RPBE gives Al (Fm-3m) (under uniaxial compression along [110], all other stress components relaxed) a compressive Cauchy stress at a compressive strain of 12% of 22.6 GPa.

DFT (PBEsol) predicts that Ta (Im-3m) (under uniaxial compression along [110], all other stress components relaxed) has a compressive Cauchy stress at a compressive strain of 0.8% of 1.54 GPa, a compressive Cauchy stress at a compressive strain of 2% of 3.73 GPa, a compressive Cauchy stress at a compressive strain of 4% of 7.21 GPa, a compressive Cauchy stress at a compressive strain of 6% of 9.42 GPa, a compressive Cauchy stress at a compressive strain of 8% of 11.8 GPa and a compressive Cauchy stress at a compressive strain of 10% of 13.9 GPa.

DFT (PBEsol) predicts that MoSi2 (I4/mmm) (C11b-type, [110] compression, transverse and shear stresses relaxed) has a compressive Cauchy stress at a compressive strain of 12% of 69.7 GPa and a compressive Cauchy stress at a compressive strain of 14% of 80.9 GPa.

r2SCAN meta-GGA gives SiO2 (P3_121) (α-quartz polymorph, unconfined uniaxial compression parallel to [0001]) (remark: past the first instability in r2SCAN) a compressive Cauchy stress at a compressive strain of 24% of 15.8 GPa.

r2SCAN meta-GGA gives C (Fd-3m) (under uniaxial compression along [110], all other stress components relaxed) a compressive Cauchy stress at a compressive strain of 12% of 208.6 GPa, a compressive Cauchy stress at a compressive strain of 14% of 258.8 GPa, a compressive Cauchy stress at a compressive strain of 16% of 314.2 GPa, a compressive Cauchy stress at a compressive strain of 18% of 375.6 GPa, a compressive Cauchy stress at a compressive strain of 20% of 436.3 GPa and a compressive Cauchy stress at a compressive strain of 22% of 482.5 GPa.

DFT (PBEsol) gives LiTaO3 (R3c) (LiNbO3-type, uniaxial compression along [0001], other stress components relaxed) (remark: past the first instability in r2SCAN) a compressive Cauchy stress at a compressive strain of 14% of 31.0 GPa, a compressive Cauchy stress at a compressive strain of 16% of 35.6 GPa, a compressive Cauchy stress at a compressive strain of 18% of 39.7 GPa, a compressive Cauchy stress at a compressive strain of 20% of 43.6 GPa, a compressive Cauchy stress at a compressive strain of 22% of 47.4 GPa and a compressive Cauchy stress at a compressive strain of 24% of 50.7 GPa.

RPBE gives HfO2 (P21/c) (baddeleyite structure, axes a < b < c, β = 100°, in compression along [010], other stresses relaxed) a compressive Cauchy stress at a compressive strain of 0.8% of 2.02 GPa, a compressive Cauchy stress at a compressive strain of 2% of 4.98 GPa, a compressive Cauchy stress at a compressive strain of 4% of 10.0 GPa, a compressive Cauchy stress at a compressive strain of 5% of 12.5 GPa, a compressive Cauchy stress at a compressive strain of 6% of 15.1 GPa and a compressive Cauchy stress at a compressive strain of 7% of 17.1 GPa.

RPBE gives NiSi (Pnma) (MnP-type structure, axes b < a < c, in compression along [100], other stresses relaxed) (remark: not well converged with the k-mesh, so an early peak may not be real) a compressive Cauchy stress at a compressive strain of 0.8% of 1.24 GPa, a compressive Cauchy stress at a compressive strain of 2% of 3.08 GPa, a compressive Cauchy stress at a compressive strain of 4% of 6.21 GPa, a compressive Cauchy stress at a compressive strain of 6% of 10.8 GPa, a compressive Cauchy stress at a compressive strain of 8% of 16.1 GPa and a compressive Cauchy stress at a compressive strain of 10% of 20.8 GPa.

DFT (PBEsol) gives GaN (P6_3mc) (B4 structure, compression ∥ [2-1-10], uniaxial stress state) a compressive Cauchy stress at a compressive strain of 0.8% of 2.32 GPa, a compressive Cauchy stress at a compressive strain of 2% of 5.94 GPa, a compressive Cauchy stress at a compressive strain of 4% of 12.3 GPa, a compressive Cauchy stress at a compressive strain of 6% of 19.2 GPa, a compressive Cauchy stress at a compressive strain of 8% of 26.7 GPa and a compressive Cauchy stress at a compressive strain of 10% of 34.8 GPa.

DFT (PBEsol) gives Al2O3 (R-3c) (corundum-type structure, in compression along [10-10], other stresses relaxed) a compressive Cauchy stress at a compressive strain of 12% of 62.3 GPa, a compressive Cauchy stress at a compressive strain of 14% of 76.0 GPa, a compressive Cauchy stress at a compressive strain of 16% of 90.9 GPa and a compressive Cauchy stress at a compressive strain of 18% of 107.1 GPa.

DFT (PBEsol) predicts that RuAl (Pm-3m) (in compression along [100], other stresses relaxed) (remark: past the first instability in r2SCAN) has a compressive Cauchy stress at a compressive strain of 18% of 78.4 GPa, a compressive Cauchy stress at a compressive strain of 19% of 79.2 GPa, a compressive Cauchy stress at a compressive strain of 20% of 80.3 GPa, a compressive Cauchy stress at a compressive strain of 22% of 89.7 GPa, a compressive Cauchy stress at a compressive strain of 24% of 103.8 GPa and a compressive Cauchy stress at a compressive strain of 26% of 123.1 GPa.

RPBE predicts that NiAl (Pm-3m) (in compression along [111], other stresses relaxed) (remark: past the first instability in r2SCAN) has a compressive Cauchy stress at a compressive strain of 12% of 58.3 GPa, a compressive Cauchy stress at a compressive strain of 14% of 75.1 GPa, a compressive Cauchy stress at a compressive strain of 16% of 94.3 GPa, a compressive Cauchy stress at a compressive strain of 18% of 116.7 GPa, a compressive Cauchy stress at a compressive strain of 20% of 142.6 GPa and a compressive Cauchy stress at a compressive strain of 22% of 172.7 GPa.

r2SCAN meta-GGA gives Mo (Im-3m) (under uniaxial compression along [100], all other stress components relaxed) a compressive Cauchy stress at a compressive strain of 0.8% of 3.29 GPa, a compressive Cauchy stress at a compressive strain of 2% of 8.59 GPa, a compressive Cauchy stress at a compressive strain of 4% of 18.0 GPa, a compressive Cauchy stress at a compressive strain of 6% of 27.8 GPa, a compressive Cauchy stress at a compressive strain of 8% of 36.7 GPa and a compressive Cauchy stress at a compressive strain of 10% of 41.2 GPa.

DFT (PBEsol) gives LiNbO3 (R3c) (LiNbO3-type, uniaxial compression along [2-1-10], other stress components relaxed) a compressive Cauchy stress at a compressive strain of 0.8% of 1.33 GPa, a compressive Cauchy stress at a compressive strain of 2% of 3.44 GPa, a compressive Cauchy stress at a compressive strain of 4% of 6.96 GPa, a compressive Cauchy stress at a compressive strain of 6% of 10.4 GPa, a compressive Cauchy stress at a compressive strain of 8% of 13.7 GPa and a compressive Cauchy stress at a compressive strain of 10% of 16.5 GPa.